zeta′-Au5Sn (under biaxial strain of -3% in the (11-20) plane) was studied in TPSS, where its mean density of states in a window of roughly ±0.2 eV centred on E_F equals 0.299 states/eV per atom.